Calculated properties

## interstitial O near the a-HfO2/a-SiO2 interface, 5.0 Å into the amorphous SiO2 from interface 1, bonded to 1 O + 1 Si at charge 0, bonded to 2 Si at charge -2
TASK results
remark: one site in one model; the same calculation in HSE06 missed its lab check
0/-2 CTL referenced to the VBM of amorphous HfO2: 2.90 eV

## N-on-O substitutional defect near the amorphous HfO2/amorphous InGaZn4O7 heterointerface, 2.8 Å into the amorphous HfO2 from interface 2, at a site bonded to 3 Hf + 1 Zn
HSE06 hybrid DFT results
remark: one site in one model; includes a wider rearrangement of the stack; not converged with the cell's size; this method missed its lab check
+2/+1 CTL referenced to the VBM of amorphous HfO2: 1.89 eV
(+2/+1) charge transition level below the CBM of amorphous HfO2: 3.67 eV
+1/-1 CTL referenced to the VBM of amorphous InGaZn4O7: 2.12 eV
(+1/-1) charge transition level below the CBM of amorphous InGaZn4O7: 0.36 eV
+1/-1 CTL referenced to the VBM of amorphous HfO2: 2.05 eV
(+1/-1) charge transition level below the CBM of amorphous HfO2: 3.50 eV

## oxygen vacancy near the a-La2O3/a-HfO2 interface, 3.5 Å into the amorphous La2O3 from interface 1, at a site bonded to 4 La
HSE06 hybrid DFT results
remark: one site in one model; a metastable level; the glass itself may hold the carrier; includes a wider rearrangement of the stack; not converged with the cell's size; this method missed its lab check
0/-1 CTL referenced to the VBM of amorphous HfO2: 5.29 eV
(0/-1) charge transition level below the CBM of amorphous HfO2: 0.27 eV